* MgSc4PdCu2(11-20) surface (space group #166), d_slab = 11.7 Å: PET-OMAD-S (machine-learned potential) surface formation energy 1.1 J/m2
* SrMg2PtSi(1 0 0) surface (space group #107), d_slab = 6.6 Å: HSE06 (remark: doubtful: it includes the strain energy of another functional's geometry) surface formation energy 1.1 J/m2
* Ti2GaN (space group R3m), (11-20) surface, 5.9 Å film: PBEsol surface formation energy 2.3 J/m2
* CoTi2Ge2(1 0 0) surface (space group #127), d_slab = 12.1 Å: PET-OMat-S (machine-learned potential) surface formation energy 1.7 J/m2
* FeRhCo2 (space group I-4m2), (100) surface, 5.4 Å film: PET-OMat-S (machine-learned potential) surface formation energy 2.4 J/m2
* SrNi4P2(0 0 1) surface (space group #136), d_slab = 5.2 Å: PET-OMat-S (machine-learned potential) surface formation energy 1.2 J/m2
* silver(III) oxide(1 1 0) surface (space group #43), d_slab = 16.2 Å: LDA (remark: doubtful: it includes the strain energy of another functional's geometry) surface formation energy 1.7 J/m2
* Sr2SnO2S2(0 1 0) surface (space group #12), d_slab = 5.7 Å: r2SCAN+D3(BJ) surface formation energy 1.0 J/m2
* LaPtAl(0 0 1) surface (space group #62), d_slab = 15.6 Å: PBEsol surface formation energy 1.4 J/m2
* Ti3V(0 1 0) surface (space group #63), d_slab = 8.4 Å: PBEsol surface formation energy 2.0 J/m2
* CsO4Br(0 0 1) surface (space group #141), d_slab = 18.5 Å: r2SCAN+D3(BJ) surface formation energy 0.2 J/m2
* hexagonal close-packed titanium(10-11) surface, d_slab = 11.0 Å: LDA (remark: doubtful: it includes the strain energy of another functional's geometry) surface formation energy 2.2 J/m2 [experiment: Ti (P63/mmc): mean surface energy 1.7 J/m²]
* Sc3Rh2Ag(1 1 0) surface (space group #123), d_slab = 6.8 Å: r2SCAN surface formation energy 1.5 J/m2
* Ti4VPd3(1 1 0) surface (space group #123), d_slab = 8.1 Å: LDA (remark: doubtful: it includes the strain energy of another functional's geometry) surface formation energy 2.3 J/m2
* SrCaAuAg (space group F-43m), (110) surface, 5.2 Å film: WC (remark: doubtful: it includes the strain energy of another functional's geometry) surface formation energy 0.5 J/m2
* MnBiS2Cl(0 1 0) surface (space group #62), d_slab = 5.7 Å: PBEsol (remark: not the ground state) surface formation energy 0.6 J/m2
* Ag2Zn2Sn(1 0 0) surface (space group #127), d_slab = 11.7 Å: HSE06 (remark: doubtful: it includes the strain energy of another functional's geometry) surface formation energy 0.6 J/m2
* Ca2Rh2Zn(1 0 0) surface (space group #15), d_slab = 14.1 Å: HSE06 (remark: doubtful: it includes the strain energy of another functional's geometry) surface formation energy 1.0 J/m2
* Ni3Sn2Sb2 (space group Cm), (010) surface, 10.1 Å film: MACE-MPA-0 (machine-learned potential) surface formation energy 0.8 J/m2
* Pt2Ag(10-10) surface (space group #164), d_slab = 11.9 Å: MACE-MPA-0 (machine-learned potential) surface formation energy 1.5 J/m2
* CoCu2Al(0 1 0) surface (space group #12), d_slab = 6.7 Å: r2SCAN+rVV10 (remark: doubtful: it includes the strain energy of another functional's geometry) surface formation energy 2.3 J/m2
* Pd3Au4 (space group Immm), (010) surface, 7.9 Å film: MACE-MPA-0 (machine-learned potential) surface formation energy 1.3 J/m2
* In3P2Sb(1 1 0) surface (space group #36), d_slab = 4.2 Å: PET-OMAD-S (machine-learned potential) surface formation energy 0.5 J/m2
* AgBiSF2(1 0 0) surface (space group #63), d_slab = 5.7 Å: r2SCAN surface formation energy 0.4 J/m2
* SnPtS2Te2(0 1 0) surface (space group #44), d_slab = 7.8 Å: PBEsol surface formation energy 0.3 J/m2
* Ra2Sn(1 1 1) surface (space group #225), d_slab = 9.8 Å: PET-MAD-S 1.6 (machine-learned potential) surface formation energy 0.3 J/m2
* CaAgGe2 (space group Pnma), (110) surface, 9.2 Å film: LDA (remark: doubtful: it includes the strain energy of another functional's geometry) surface formation energy 1.1 J/m2
* Ti6ZnTe2(10-10) surface (space group #189), d_slab = 12.2 Å: PET-MAD-S 1.6 (machine-learned potential) surface formation energy 1.4 J/m2
* Hf2MnIr(1 1 0) surface (space group #123), d_slab = 9.0 Å: PET-OMat-S (machine-learned potential) surface formation energy 2.0 J/m2
* NbMo(1 0 0) surface (space group #129), d_slab = 4.5 Å: r2SCAN surface formation energy 2.7 J/m2
* ZrIr(0 0 1) surface (space group #63), d_slab = 6.5 Å: r2SCAN surface formation energy 2.2 J/m2
* MgGa2GeO6(1 0 0) surface (space group #15), d_slab = 8.3 Å: r2SCAN+D3(BJ) surface formation energy 0.5 J/m2